When BaYSb (I4/mmm) is calculated with PET-MAD-S 1.6 (machine-learned potential), the E_form is -1.1 eV atom⁻¹.